Simulation summary

compound & symmetry & theory & remark & highest-frequency Γ mode without LO–TO splitting [cm-1] \\
\hline
Ge$_{3}$N$_{2}$O$_{3}$ & Cmc2$_{1}$ & MACE-MPA-0 (machine-learned potential) & without LO-TO splitting & 857 \\